Calculated properties

At the DFT-HSE06 level, the (11-20) surface plane of Fe5Si [P-3m1] (3.9-Å-thick slab) shows a density of states within about 0.2 eV of the Fermi energy of 0.325 states/eV per atom, a near-EF spin polarization of -11.65 % and a highest spin magnetic moment among all atomic sites of 3.044 μB.
According to r2SCAN+D4, the (11-20) surface of In3GaPAs3 [P3m1] (10.5 Å film) has a VBM depth below vacuum of 5.28 eV.
According to DFT-r2SCAN, S substituting for B in Ni2B [I4/mcm] (1 in 8) has an energy of substitution of 1.34 eV.
At the DFT (LDA) level, a neutral Te interstitial in As2Te5 [C2/m] (35-atom cell) shows a density of states within about 0.4 eV of the Fermi energy of 0.323 states/eV per atom.
At the DFT-r2SCAN level, the (0 1 0) surface plane of Mo2NiW3 [Amm2] (8.1-Å-thick slab) shows a nearest-neighbor distance averaged over all atoms of 2.525 Å, a z_max − z_min of the slab's atomic positions of 6.244 Å and a minimum interatomic distance of 2.413 Å.
According to DFT-PBEsol, As on the In site in corundum-type In2O3 [R-3c] (1/12 substitution) has an energy of substitution of 2.10 eV.
According to MACE-MPA-0 (machine-learned potential), AuPd5 [C2/m] has a volume of 15.9 Å³ per atom.
At the r2SCAN-L level, Cd substituting for Au in Hf3Ir2Au3 [P-62m] (1 in 9) (remark: doubtful: it includes the strain energy of another functional's geometry) shows an energy of substitution of 0.39 eV.